Ga6Te3SeS2, free-standing 2D crystal by PBE+D3(BJ) (remark: doubtful: it includes the strain energy of another functional's geometry) -> mixing energy relative to isostructural Ga2TeSe and Ga2TeS sheets -1.776 meV atom⁻¹